DFT results

r²SCAN+rVV10 with HSE06 band edges run on rhombohedral InSe, Na_i center (remark: a lower state may be missing) finished: highest stable charge state = 1 e, lower end of the stable charge-state range = 0.00 e
r²SCAN-D4/SMD//B3LYP-D4 run on hydrolytic cleavage of the silicon–carbon bond in Si(OH)3-CH(SiH3)2 (a molecular model for SiC or SiCO) by liquid water, extra explicit H2O: 3, medium: pure water, mechanism: associative (remark: this method missed its lab check; the change with temperature is unreliable) finished: log₁₀(k_TST/s⁻¹) per bond (pure H₂O, 80 °C) = -9.0, log₁₀(k_TST/s⁻¹) per bond (pure H₂O, 160 °C) = -6.6
LDA run on anatase-type TiO2 containing 2 oxygen vacancies and 4 Ti-site Sc for every 8 formula units, lowest-energy configuration found, relaxed to zero stress, space group C2/m, parent anatase axes with a ≤ b (remark: the same calculation in PBEsol on the r2SCAN+rVV10 structure missed its lab check; the anatase cell is partly reconstructed) finished: aa component of the electronic dielectric tensor = 4.55, high-frequency dielectric constant along b = 4.70, clamped-ion dielectric constant in the c direction = 4.85
PBEsol ΔSCF on r²SCAN+rVV10 geometries run on bare (0001)-oriented ruthenium surface, Ru atom (in O2Ru; bonded to 2 O, and to 2 Ru of the surface) of reacted RuO4 (split into O2Ru (on Ru) and 2 × O (on Ru)), surface coverage 0.99 nm⁻² (remark: not checked against measurements; other products may be lower; less sure for a transition metal in a compound) finished: Ru 3d5/2 binding energy shift relative to Ru bonded to 4 O in gas-phase RuO4, with the work function of the adsorbate-free surface added = -8.74 eV
a mean-field microkinetic model on optB88-vdW//rev-vdW-DF2 (worse than guessing on published processes) run on thermal ALD of Ir on Ir(111) from IrCl(CO)3, then SiH4, doses: 10 Pa for 2 s then 100 Pa for 10 s, with 5 s purges (remark: this model missed its lab check; the model has no sink for the precursor's carbon, so any that stays limits growth; some by-products' volatility is assumed; self-limited growth, with solid Ir4Si5 favoured) finished: net growth per cycle (GPC) of Ir at 100 °C = 3.5 atoms/nm²
vdW-DF2 run on AlH3(NMe3) adsorbed on bare NiSi(010), in the setting Pnma, whose b is the shortest axis, non-dissociative adsorption, θ = 0.89 nm⁻² (remark: the slab relaxes otherwise than in r2SCAN+rVV10; the thin slab distorts; the surface is metastable, as it has a lower form; at best metastable, as a reacted form is lower in r2SCAN+rVV10) finished: shortest Al(adsorbate)-Ni(surface) bond length = 2.47 Å
PBEsol + Landauer transport run on Cl solute at the Σ9 (114)[1-10] STGB in fcc Cu, taking the place of copper atoms, 0.92 solute atoms per square nanometre (remark: the same calculation in r2SCAN missed its lab check on pure metals' clean boundaries; a lower structure may exist; may not be converged; the boundary changed form in its last relaxation) finished: excess specific resistance relative to the clean boundary = 0.129 fΩ m², areal resistance = 0.247 fΩ m², average electron reflection coefficient = 21.9 %, Landauer G/A = 0.8864 ×10¹⁵ S/m²
rev-vdW-DF2 run on an adlayer of NH on Si-terminated NbSi2(10-12), 1.53 nm² cell (remark: the surface itself rearranges; lies above a mixture of thinner and denser layers in rev-vdW-DF2) finished: work function Φ at 11.7 nm⁻² = 3.53 eV, mean net charge per adsorbate from Bader analysis, coverage 11.7 per nm² = -1.40 e
r²SCAN+rVV10 run on vacancy-compensated Zn-doped zinc-blende Al0.75Sc0.25N (18.8% of cation sites substituted, 6.25% of N sites vacant), stress-free, Al27Sc12Zn9N45 SQS supercell, one configuration (remark: not checked against measurements) finished: a-axis lattice parameter = 4.536 Å
r2SCAN run on V2N (vanadium nitride) [P-31m], W diffusion via vacancies, occupying the V lattice site, associated with a missing V atom (remark: this method missed its lab check; a lower path may be missing) finished: E_a for diffusion at constant c_v = 3.15 eV
harmonic transition-state theory on optB88-vdW//rev-vdW-DF2 run on CHCHCCHCH* → CHCHCCH* + CH* on Mo(110) (remark: the same calculation in rev-vdW-DF2 missed its lab check on barriers) finished: log10(k_f/s⁻¹) at 200 °C = 6.6, log10(k_f/s⁻¹) at 300 °C = 7.7, log10(k_f/s⁻¹) at 400 °C = 8.6, log10 of the reverse rate constant in s⁻¹ at 300 °C, per site at unit coverages = 1.2
rev-vdW-DF2 run on AlCl3 adsorbed on W(110) (remark: this method missed its lab check on binding energies; some starts fell apart, so it may be short-lived) finished: free energy of adsorption with harmonic vibrational contributions at 200 °C and 10 Pa = -1.21 eV, free energy of adsorption with harmonic vibrational contributions at 300 °C and 10 Pa = -0.97 eV, free energy of adsorption with harmonic vibrational contributions at 400 °C and 10 Pa = -0.73 eV